Calculated properties

Q: What does r2SCAN give for CaNi4Zn2 (P42/mnm)?
A: The ΔH$_f$ is -0.16 eV atom⁻¹.

Task: estimate the r2SCAN+rVV10 result for LaIrGe (P4/nmm) (no spin).
Answer: ΔH$_f$ -0.87 eV atom⁻¹

Task: estimate the r2SCAN result for cubic Cu1 Ga2 (Fm$\bar{3}$m).
Answer: ΔH$_f$ -0.10 eV atom⁻¹

Task: estimate the r2SCAN result for rhombohedral Ac4 O9 Ra3 (R3).
Answer: ΔH$_f$ -3.15 eV atom⁻¹